First-principles data

Formula & Symmetry & Method & Enthalpy of mixing ΔH$_{mix}$ from the C2 end members Be$_2$Si$_2$NAs$_3$ and Be$_2$Si$_2$SbAs$_3$ [meV per atom] \\
\hline
Be4Si4SbNAs6 & P1 & DFT-HSE06 & 76.29 \\